DFT results

Calculations on AlMe2Cl adsorbed on β-Si3N4(0001) with 6.0 NH2 and 6.0 NH per nm² (0.67 intact molecules per nm²) with HSE06-D3//r2SCAN+rVV10 (remark: not checked against measurements; counts from the monomer, though the vapour can be largely dimers) yield an adsorption energy (negative if bound) of -1.90 eV.

With optB88-vdW//rev-vdW-DF2, we obtain for Al(N(CH3)2)2(dmap) adsorbed on Al/Ni-terminated NiAl(110) (dmap: 1-dimethylamino-2-propoxide) (remark: the same calculation in rev-vdW-DF2 missed its lab check) an adsorption energy E$_{ads}$ (negative = bound) of -2.67 eV and a ΔE$_f$ (vs. Al(s), CH$_4$(g), H$_2$O(g), NH$_3$(g), H$_2$(g)) of 3.22 eV.

Calculations on Hf(NEtMe)4 adsorbed on bare α-Al2O3(0001) (0.73 intact molecules per nm²) with r2SCAN+rVV10 (remark: not checked against measurements) yield an adsorption energy (negative if bound) of -6.03 eV.

With optB88-vdW//rev-vdW-DF2, we obtain for CH3CHNH adsorbed on Rh(111) (remark: the same calculation in rev-vdW-DF2 missed its lab check) an adsorption energy E$_{ads}$ (negative = bound) of -1.58 eV and an E$_{form}$ (ref. CH$_4$(g), NH$_3$(g), H$_2$(g)) of 1.10 eV.

Calculations on Hf(OEt)4 adsorbed on Ru(0001), with a quarter layer of O in hcp hollows (2×2) (coverage 0.57 per nm², intact) with r2SCAN+rVV10 (remark: not checked against measurements; counts from the monomer, though the vapour can be largely dimers) yield an adsorption energy (negative if bound) of -3.24 eV.

With ωB97M-V//r2SCAN+rVV10, we obtain for SiH2(NMe2)2 adsorbed on hydroxylated monoclinic HfO2(-111), with 2.3 terminal OH and 2.3 bridging OH per nm² (coverage 0.76 per nm², intact) (remark: not checked against measurements; a bond of the surface opens) an adsorption energy (negative if bound) of -1.56 eV.

With r2SCAN+rVV10//rev-vdW-DF2, we obtain for NCCHO on the (111) surface of copper (remark: the same calculation in rev-vdW-DF2 missed its lab check) an adsorption energy E$_{ads}$ (negative = bound) of -1.13 eV and a ΔE$_f$ [NH$_3$(g)/CH$_4$(g)/H$_2$O(g)/H$_2$(g) reference] of 5.40 eV.

With rev-vdW-DF2, we obtain for surface-bound WI$_3$ on silicon-terminated tetragonal WSi$_2$(112) (remark: this method missed its lab check) an adsorption energy E$_{ads}$ (negative = bound) of -6.09 eV and a formation energy (reference species: W(s), HI(g), H$_2$(g)) of -4.20 eV.

With r2SCAN+rVV10, we obtain for SiH3(NMe2) adsorbed on hydroxylated rutile SnO2(110), with 4.7 terminal OH and 4.7 bridging OH per nm² (0.78 intact molecules per nm²) (remark: not checked against measurements; depends on the slab's thickness) an adsorption energy (negative if bound) of -0.66 eV.

With ωB97M-V//r2SCAN+rVV10, we obtain for RuCp2 adsorbed on Si(100)-(2×1), with one H on each dimer atom (0.85 intact molecules per nm²) (remark: not checked against measurements) an adsorption energy (negative if bound) of -0.64 eV.

With rev-vdW-DF2//r2SCAN+rVV10, we obtain for atomic N adsorbed on amorphous SiO2 with 4.1 F per nm² (coverage 0.69 per nm²) (remark: not checked against measurements; distant slab atoms move, so it may depend on the cell's size; one small patch, and a learned potential made the glass; the surface is metastable, as it has a lower form; a bond of the surface opens) an adsorption energy (negative if bound) of -1.15 eV and an E(adsorbate/surface) − E(surface) − ½E(N$_2$) of 4.01 eV.

With r2SCAN+rVV10, we obtain for SiH3(NMe2) adsorbed on Ge(100)-(2×1), with one OH and one H on each dimer, and every OH on the same side of the row (0.78 intact molecules per nm²) (remark: not checked against measurements; at best metastable, as a reacted form is lower in r2SCAN+rVV10) an adsorption energy (negative if bound) of -0.65 eV.

With HSE06-D3//r2SCAN+rVV10, we obtain for SiH$_4$ adsorbed on the hydroxylated anatase TiO$_2$ (001) surface (4.7 terminal OH nm⁻²) (0.78 intact molecules per nm²) (remark: not checked against measurements; the real surface's reconstruction is left out) an adsorption energy (negative if bound) of -0.35 eV.

Calculations on Si$_2$H$_6$ adsorption complex on hydroxylated wz-ZnO(10$\bar{1}$0) (3.0 terminal OH/nm², 3.0 bridging OH/nm², 3.0 H$_2$O/nm²) (0.75 intact molecules per nm²) with rev-vdW-DF2//r2SCAN+rVV10 (remark: not checked against measurements) yield an adsorption energy (negative if bound) of -0.37 eV.

Calculations on MeNH2 adsorbed on bare TiN(100) (0.86 intact molecules per nm²) with r2SCAN+rVV10 (remark: this method missed its lab check; the program warned about an electronic state) yield an adsorption energy (negative if bound) of -1.12 eV.

Calculations on CF2 adsorbed on bare Ir(111) (coverage 0.98 per nm², intact) with vdW-DF2 (remark: the same calculation in r2SCAN+rVV10 missed its lab check) yield an adsorption energy (negative if bound) of -2.08 eV.

Calculations on SiI$_4$* on mixed Ru/Si-terminated RuSi(110) (CsCl structure) with optB88-vdW//rev-vdW-DF2 (remark: the same calculation in rev-vdW-DF2 missed its lab check; a pose with a barely broken bond is lower; some starts fell apart, so it may be short-lived) yield an adsorption energy E$_{ads}$ (negative = bound) of -1.36 eV and an E$_{form}$ (ref. HI(g), SiH$_4$(g), H$_2$(g)) of -4.10 eV.

With vdW-DF2, we obtain for atomic N adsorbed on bare Co(0001) (coverage 1.19 per nm²) (remark: the same calculation in r2SCAN+rVV10 missed its lab check) an adsorption energy (negative if bound) of -4.94 eV and an E(adsorbate/surface) − E(surface) − ½E(N$_2$) of 0.18 eV.

Calculations on MoF$_5$ on the (110) surface of molybdenum with r2SCAN+rVV10//rev-vdW-DF2 (remark: the same calculation in rev-vdW-DF2 missed its lab check; some starts fell apart, so it may be short-lived) yield an adsorption energy E$_{ads}$ (negative = bound) of -4.52 eV and a formation energy (reference species: Mo(s), HF(g), H$_2$(g)) of -5.37 eV.

Calculations on Mo(NtBu)2(NMe2)2 adsorbed on Si0.5Ge0.5(100)-(2×1), with one H on each dimer atom (0.41 intact molecules per nm²) with rev-vdW-DF2//r2SCAN+rVV10 (remark: not checked against measurements; one random arrangement of the alloy) yield an adsorption energy (negative if bound) of -0.63 eV.

Calculations on NH2 adsorbed on bare α-MoO3(010) (coverage 0.77 per nm², intact) with ωB97M-V//r2SCAN+rVV10 (remark: not checked against measurements) yield an adsorption energy (negative if bound) of -0.70 eV.

With ωB97M-V//r2SCAN+rVV10, we obtain for SiMe3(OEt) adsorbed on diamond(100)-(2×1), with one H on each dimer atom (0.99 intact molecules per nm²) (remark: not checked against measurements) an adsorption energy (negative if bound) of -0.61 eV.

Calculations on acetylacetone (enol) adsorbed on bare monoclinic ZrO2(-111) (0.75 intact molecules per nm²) with RPA@PBEsol//r2SCAN+rVV10 (remark: not checked against measurements; at best metastable, as a reacted form is lower in r2SCAN+rVV10) yield an adsorption energy (negative if bound) of -1.63 eV.

Calculations on WCl$_6$ on a distorted clean cubic TaN(100) surface (0.65 intact molecules per nm²) with vdW-DF2 (remark: the same calculation in r2SCAN+rVV10 missed its lab check; the clean slab has a lower form in this method; the thin slab distorts; the surface is metastable, as it has a lower form; at best metastable, as a reacted form is lower in r2SCAN+rVV10) yield an adsorption energy (negative if bound) of -4.59 eV.

Calculations on HCN adsorbed on the ScSi (010) face terminated by scandium and silicon (c axis shortest, b axis longest) with r2SCAN+rVV10//rev-vdW-DF2 (remark: the same calculation in rev-vdW-DF2 missed its lab check) yield an adsorption energy E$_{ads}$ (negative = bound) of -1.89 eV and an E$_{form}$ (ref. CH$_4$(g), NH$_3$(g), H$_2$(g)) of 1.70 eV.

Calculations on adsorbed CH$_2$ on bare W(110) (0.88 intact molecules per nm²) with r2SCAN+rVV10 (remark: this method missed its lab check) yield an adsorption energy (negative if bound) of -5.02 eV.

Calculations on the aminosilane (CH3)3Si-N(CH3)2 on an otherwise adsorbate-free Ta(110) facet (0.81 intact molecules per nm²) with r2SCAN+rVV10 (remark: this method missed its lab check) yield an adsorption energy (negative if bound) of -1.22 eV.

With optB88-vdW//rev-vdW-DF2, we obtain for SiH$_3$Cl/PtSi(011), Si-terminated, axes b < a < c (remark: the same calculation in rev-vdW-DF2 missed its lab check) an adsorption energy E$_{ads}$ (negative = bound) of -0.40 eV and an E$_{form}$ (ref. SiH$_4$(g), HCl(g), H$_2$(g)) of -1.18 eV.

With optB88-vdW//rev-vdW-DF2, we obtain for C$_2$H$_2$ on Si-terminated NiSi$_2$(111) (remark: the same calculation in rev-vdW-DF2 missed its lab check) an adsorption energy E$_{ads}$ (negative = bound) of -1.86 eV and a ΔE$_f$ [CH$_4$(g)/H$_2$(g) reference] of 2.57 eV.

Calculations on SiH$_3$N(CH$_3$)$_2$/C54-TiSi$_2$(111) (Si-terminated) with rev-vdW-DF2 (remark: this method missed its lab check; some starts fell apart, so it may be short-lived) yield an adsorption energy E$_{ads}$ (negative = bound) of -1.03 eV and a ΔE$_f$ [CH$_4$(g)/NH$_3$(g)/SiH$_4$(g)/H$_2$(g) reference] of 0.59 eV.